First-principles data

GGA-PBEsol run on RhLiNa2H6(110) (space group Fm-3m), 7.6 Å film finished: ionization potential = 5.41 eV
GGA-PBEsol run on Ga2Al3As3Sb2 (space group Imm2), (100) surface, 8.3 Å film finished: ionization potential = 4.78 eV
HSE run on PbCs2F2Cl2(100) (space group I4/mmm), 12.2 Å film finished: ionization potential = 5.67 eV
HSE run on Cs4RuO4 (space group I4/m), (100) surface, 17.0 Å film (remark: not the ground state) finished: ionization potential = 2.36 eV